{"compound": "Li2BeSn", "space_group": "F-43m", "method": "LDA", "volume [Å³ per atom]": 14.0}